Computed values

With r²SCAN, we obtain for the (001) surface of KLa6Hf10Se6S20 (C2/m) a surface energy of 0.1 J/m2.
Calculations on the (20-3) surface plane of NbS3-HP with r²SCAN+rVV10 yield a surface energy of 0.3 J/m2.
With r²SCAN, we obtain for the (0001) surface of Y4Ni17Ru3 (P-62m) a surface energy of 2.2 J/m2.
With r²SCAN, we obtain for the (21-30) surface of YZr2 (P6/mmm) a surface energy of 1.6 J/m2.
With r²SCAN, we obtain for the (210) surface plane of orthorhombic BeH4K2 (Pnma) a surface energy of 0.3 J/m2.
Calculations on the (110) surface plane of tetragonal HgTe4Zn3 (I-42m) with r²SCAN+rVV10 yield a surface energy of 0.4 J/m2.
With r²SCAN, we obtain for the (10-11) surface plane of rhombohedral CaGe3O9Th (R-3) a surface energy of 1.1 J/m2.
Calculations on the (010) surface plane of monoclinic Al5K3Te8 (C2) with r²SCAN+rVV10 yield a surface energy of 0.3 J/m2.
Calculations on the (111) surface plane of cubic OSnTi3 (Pm-3m) with r²SCAN+rVV10 yield a surface energy of 1.4 J/m2.
With r²SCAN, we obtain for the (10-1) surface of LaY3Hf2Ta2N10 (P1) a surface energy of 1.6 J/m2.
With r²SCAN, we obtain for the (010) surface of ZrGeSi (Cmcm) a surface energy of 1.8 J/m2.
Calculations on the (101) surface plane of orthorhombic Bi2NiPb (Pnma) (spin polarization neglected) with r²SCAN yield a surface energy of 0.2 J/m2.
With r²SCAN+rVV10, we obtain for the (010) surface plane of orthorhombic Cl4GeRb2 (P2_12_12) a surface energy of 0.2 J/m2.
With r²SCAN, we obtain for the (113) surface plane of tetragonal GeO4PdRb2 (P4_2/m) (remark: perhaps lowered by a distortion) a surface energy of 0.8 J/m2.
Calculations on the (0001) surface of Hf2Ru5Ga2 (P-3m1) with r²SCAN yield a surface energy of 2.3 J/m2.
Calculations on the (001) surface plane of monoclinic Cd5Mg2Sb2Te4 (C2/c) with r²SCAN+rVV10 (remark: perhaps lowered by a distortion) yield a surface energy of 0.5 J/m2.
With r²SCAN, we obtain for the (10-1) surface plane of triclinic CoNi7Si8 (P-1) (spin polarization neglected) a surface energy of 2.0 J/m2.
With r²SCAN, we obtain for the (211) surface plane of cubic Be2Ni6Zr3 (Im-3m) (spin polarization neglected) a surface energy of 2.4 J/m2.
With r²SCAN, we obtain for the (011) surface of MgAlTaWN4 (Pmn21) (remark: may be polar) a surface energy of 2.9 J/m2.
Calculations on the (001) surface plane of tetragonal CaGa4Nb2 (I4/mmm) with r²SCAN yield a surface energy of 1.5 J/m2.
With r²SCAN, we obtain for the (20-21) surface plane of hexagonal NiP (P6_3/mmc) (spin polarization neglected) a surface energy of 1.0 J/m2.
With r²SCAN, we obtain for the (0001) surface plane of hexagonal Ba3O4 (P6_3/mmc) a surface energy of 0.2 J/m2.
Calculations on the (210) surface plane of cubic GaInPd (F-43m) with r²SCAN yield a surface energy of 0.9 J/m2.
With r²SCAN, we obtain for the (001) surface plane of tetragonal AlRe4V2W (I4/mmm) a surface energy of 3.6 J/m2.